DFT results

| crystal | case | theory | remark | ¹⁷O QCC (C_Q) [MHz] |
|---|---|---|---|---|
| a-InGaZnO4 (low density, 5.24 g/cc) | O atom (bonded to 1 In, 2 Ga and 1 Zn; to 2 Ga and 1 Zn without the defect; 2.51 Å from the defect) at interstitial H (charge -1; as H on metal; nearest metals Ga at 1.6 Å, Zn at 2.4 Å, Zn at 2.4 Å, Zn at 2.8 Å and In at 3.0 Å) | HSE06 on r2SCAN geometries | such values missed their lab check; a learned potential made the glass; usually not the lowest form at this charge; the sign means little, as η is near 1 | -2.94 |